Computed values

Cd2SeTe [R3m] | HSE06@PBE | computed band gap Eg 0.85 eV
ClNi3SbY2 [R3m] | PBEsol | volume 18.0 Å3/atom